Simulation summary

DFT-r2SCAN gives ScGe₂SbS₅ [P3m1] (remark: doubtful: it includes the strain energy of another functional's geometry) a formation energy from the elements of -0.7 eV atom⁻¹.
WC predicts that Al₃As₂Sb [P3m1] (biaxial ε_∥ = +1%, (0001) plane) (remark: doubtful: the gap is so narrow that the bands may be inverted) has a hole effective mass (harmonic mean over directions) of 0.263 m_e.
Experimentally, BaTiO3 (Pm-3m) has a band gap of 3.41 eV (thermal gap from high-temperature equilibrium conductivity (above 600 C), conductivity minimum vs PO2). GLLB-SC gives BaTiO₃ [Pm3̄m] a calculated min. direct gap of 3.864 eV.
rigid-ion Morse (force field) gives CrFeO₃ [R32] (biaxial ε_∥ = +2.25%, (112̄0) plane) a total energy per atom referenced to zero strain of 11.36 meV atom⁻¹ and a mean biaxial stress (tension positive) of 8.129 GPa.